α-Al2O3 (R-3c), pair made of a Zn-for-Al substitution and an Y-for-Al substitution, charge 0, spin 1/2, about C1 symmetry, nucleus: O with 4 Al at 1.86 to 2.00 Å, 2.48 Å from the atom with the most spin; DD-PBE0 on HSE06 geometries (remark: the sign means little, as η is near 1); ¹⁷O quadrupolar coupling constant CQ: 1.46 MHz
monoclinic HfO2 (P2_1/c), pair made of a Ta-for-Hf substitution and a La-for-Hf substitution, charge -1, spin 1/2, about C1 symmetry, nucleus: O with 1 Ta at 2.04 Å and 2 Hf at 2.08 to 2.13 Å, 2.04 Å from the atom with the most spin; PBEsol on HSE06 geometries (remark: the sign means little, as η is near 1); ¹⁷O quadrupolar coupling constant CQ: -1.63 MHz
monoclinic ZrO2 (P2_1/c), pair made of an O interstitial and a Ge-for-Zr substitution, charge +1, spin 1/2, about C1 symmetry, nucleus: O with 3 Zr at 2.05 to 2.15 Å, 2.98 Å from the atom with the most spin; r²SCAN on HSE06 geometries; ¹⁷O quadrupolar coupling constant CQ: 1.78 MHz; net spin within the atom's Voronoi cell: 0.047 electrons
ZrHfO4 (Pc), Au-for-Hf substitution, polar orthorhombic phase, Hf and Zr in alternate (001) planes, charge 0, spin 1/2, about C1 symmetry, nucleus: O with 1 Au at 2.04 Å, 2 Zr at 2.20 to 2.31 Å and 1 Hf at 2.29 Å, 2.85 Å from the atom with the most spin; r²SCAN on HSE06 geometries; ¹⁷O quadrupolar coupling constant CQ: -6.88 MHz; net spin within the atom's Voronoi cell: 0.024 electrons